Calculated properties

crystal; space group; case; method; calculated width of the largest electronic gap close to E_F [eV]; calculated energy gap between occupied and unoccupied states [eV]; net magnetic moment of the simulation cell (spin only) [μ_B]; max. atomic spin moment m_s [μ_B]
RbTaP2O8; C2/m; neutral interstitial Ta, 36-atom cell; HSE06; 2.277; 1.325; 1; 0.475